Calculated properties

[rVV10] Ga2TeSe4 (C2/m): hole effective mass (harmonic mean over directions) = 0.461 m_e
[optB86b-vdW] BiIn₃Sn (P2₁/m) (remark: doubtful): density of states within about 0.2 eV of the Fermi energy = 0.395 states/eV per atom
[DFT-PBEsol] AgAuCe₂Si₂ (P3m1), -1.5% uniaxial strain along [1-100]: net magnetization = 0.32 μB per atom
[rSCAN] CuGaSi2O6 (R3) (remark: doubtful: it includes the strain energy of another functional's geometry): formation energy = -2.13 eV atom⁻¹
[rVV10] Hf₂MnS₃Se₃ (Cm): crystallographic density Dx = 5.984 g/cm3, average nearest-neighbor distance = 2.517 Å, a-axis length = 13.60 Å, lattice parameter b = 3.657 Å, cell length c = 8.652 Å, β (conventional cell) = 106.0 deg
[DFT-HSE06] ZrTa3 (Fm-3m): formation energy = 0.14 eV atom⁻¹
[PET-OMat-S (machine-learned potential)] AsB₄P₃ (P3m1) (remark: without LO-TO splitting): top zone-centre optical mode = 771 cm⁻¹
[MS-PBEl] MgPt₄Ta₂Zn (R3̄m) (remark: doubtful: it includes the strain energy of another functional's geometry): formation energy = -0.57 eV atom⁻¹